Calculated properties

With r²SCAN, we obtain for FLa3O4 in R-3m a formation energy from the elements of -3.82 eV/atom.

Calculations on HfInBiSe in Cm with r²SCAN+rVV10 yield a formation energy from the elements of -0.66 eV/atom.